First-principles data

r2SCAN, from the optical spectrum gives Mo2In7C (P-3m1) a free-carrier plasma frequency ωp of 5.14 eV. r2SCAN gives CrLiSe₂ (P3̄m1, No. 164) an electron DOS mass of 1.97 m_0, an effective electron mass mn* in the direction of lowest mass of 0.67 m_0, an electron effective mass in the heaviest direction of 0.99 m_0, an interband spacing to the next-higher band at the electron band edge of 0.54 eV, a density of states effective mass of holes mdh of 3.63 m_0 and a lowest hole effective mass in any crystal direction of 1.10 m_0. phonons alone in PBEsol, at 300 K predicts that AlCTi₂ MAX phase has an electron MFP at 300 K of 15.8 nm. r2SCAN gives In₂LiMg₂ (R3̄m, No. 166) (without spin polarization) an atomic volume of 22.2 A^3/atom.